First-principles data

Y2MnAgC (P4/mmm, #123) by DFT (r2SCAN) -> ε1 at 633 nm 3.6, imaginary permittivity ε″ at 633 nm 10